First-principles data

At the PET-MAD-S 1.6+D3(BJ) (machine-learned potential) level, ordered Mg₀.₂₅Cd₀.₂₅Zn₀.₅Se in No. 6 (biaxially strained by -0.8% in the (001) plane) shows a ΔE vs. the undeformed cell of 0.967 meV atom⁻¹ and an average of the two in-plane principal stresses (tension taken as positive) of -0.765 GPa.
At the PBE+U level, SrGd₂Ag₈Ga₃ in No. 12 shows a V/N of 21.3 Å³ per atom.
According to PET-MAD-S 1.6 (machine-learned potential), InAl₂BN₄ in No. 156 has an E_f of -0.79 eV atom⁻¹.
According to r2SCAN, ordered Mg₀.₁₂₅Cd₀.₅Zn₀.₃₇₅O in No. 6 (uniaxial [001] strain of -2.4%) has a lattice constant a of 8.214 Å, a cell length b of 3.424 Å, a c-axis length of 7.946 Å, a mass per unit volume of 5.952 g/cm^3, an average distance from each atom to its closest neighbor of 2.023 Å and a minimum first-shell coordination distance d_min of Zn of 1.957 Å.